First-principles data

crystal, space group, system, functional, remark, result
titanium(IV) selenide (TiSe₂), -, freestanding sheet, DFT (r2SCAN), doubtful, lowest optical phonon frequency at Γ (imaginary shown as negative) 128.1 cm^-1
tetragonal GeHf₅N₈, I4̄, -, DFT (PBE), -, "lowest optical phonon frequency at Γ (imaginary shown as negative) 65.69 cm^-1; relative permittivity ε_r (electronic contribution, averaged over directions) 6.642; n_∞ (orientational average) 2.577"
cubic Laves phase Al₂Sc, -, -, DFT (PBE), -, lowest optical phonon frequency at Γ (imaginary shown as negative) 158.7 cm^-1
rhombohedral TiTaO₄ (titanium tantalum oxide), R3̄m, -, CHGNet 0.3.0 (machine-learned potential), -, lowest optical phonon frequency at Γ (imaginary shown as negative) 67.02 cm^-1
B20 RuGe, P2₁3, -, DFT (PBEsol), -, lowest optical phonon frequency at Γ (imaginary shown as negative) 118.3 cm^-1
monoclinic CSi₃O₈, C2, -, SevenNet-l3i5+D3(BJ) (machine-learned potential), -, lowest optical phonon frequency at Γ (imaginary shown as negative) 73.36 cm^-1
6H-carborundum, -, -, DFT (PBE), -, lowest optical phonon frequency at Γ (imaginary shown as negative) 140.5 cm^-1
trigonal TiWC (titanium tungsten carbide), P3m1, -, PET-OMAD-S (machine-learned potential), -, lowest optical phonon frequency at Γ (imaginary shown as negative) 174.4 cm^-1
Cs5RbBr6, P-3m1, -, SevenNet-0 (machine-learned potential), -, lowest optical phonon frequency at Γ (imaginary shown as negative) 17.71 cm^-1
CsCl-type RuHf, -, "(110) biaxial strain, ε_∥ = -3%, ε_⊥ = 0", MACE-MPA-0 (machine-learned potential), -, lowest optical phonon frequency at Γ (imaginary shown as negative) 162.1 cm^-1
monoclinic NiPt₃Ge₂Si₂, Pm, -, SevenNet-0 (machine-learned potential), -, lowest optical phonon frequency at Γ (imaginary shown as negative) 35.47 cm^-1
tetragonal NiHgPb₄ intermetallic, I422, -, SevenNet-0 (machine-learned potential), -, lowest optical phonon frequency at Γ (imaginary shown as negative) -41.11 cm^-1